Computed values

Calculations on an ordered monolayer of the thiol C11H25NS (R-SH → RS* + ½ H2, R = 11-aminoundecyl) on bare Cu(111) (3.64 molecules per nm², 1 per cell) with r2SCAN+rVV10 on rev-vdW-DF2 geometries (remark: this kind of calculation missed its lab check; without the metal adatoms that real thiolates bind; such changes were mostly too negative) yield a coating-induced work function change of -0.39 eV.